formula	case	functional	remark	result
amorphous InGaZnO4 with a low mass density of 5.53 g cm⁻³	In atom (bonded to 5 O; 3.28 Å from the defect) at an O vacancy holding one H (charge -1; as H on metal; the missing O was bonded to 2 In and 1 Zn; nearest metals Zn at 1.7 Å, In at 1.7 Å, In at 2.3 Å, Zn at 3.2 Å and In at 3.3 Å)	r²SCAN	such values missed their lab check, which had only other elements; a learned potential made the glass; metals trap two of the electrons, and in HSE06 such forms are almost never as stable as charge +1	quadrupole coupling constant C_Q of ¹¹⁵In -402 MHz; electric field gradient asymmetry parameter 0.84
CHC(CF3)O adsorbed on Ir(211)	-	optB88-vdW//rev-vdW-DF2	the same calculation in rev-vdW-DF2 missed its lab check	formation energy with CH4(g), H2O(g), HF(g) and H2(g) as reference species 3.96 eV